Calculated properties

Task: estimate the r2SCAN result for W diffusion along the coincidence interface of Mo(110) with Si-terminated 3C-SiC(111) (surface cell ratio 6:5, misorientation 19.5°, ε1 = 2.3% and ε2 = 0.2% in SiC) (remark: this method missed its lab check; an idealized interface).
Answer: energy of the substitutional W above the most stable state of W there 0.00 eV, energy of the pair of substitutional W and a vacancy on Mo sites above the most stable state of W there 1.06 eV and energy of the W interstitial or interstitialcy above the most stable state of W there 2.00 eV